Simulation summary

At the r2SCAN ΔSCF on r2SCAN+rVV10 geometries level, a surface In atom (bonded to 4 O; 4.2 Å below the adsorbate-free surface's top heavy atom) beside reacted F2 (split into F (on Ga and Zn) and F (on Zn)) on bare amorphous InGaZnO4 (coverage 0.86 per nm²) (remark: its lab check passed, but had no case like this; one small patch, and a learned potential made the glass; other products may be lower) shows a core-level In 3d5/2 binding-energy shift (relative to the substrate's own line) of 0.24 eV, an initial-state part of the In 3d5/2 shift (relative to the substrate's own line) of 0.29 eV and a final-state (screening) part of the In 3d5/2 shift (relative to the substrate's own line) of -0.05 eV.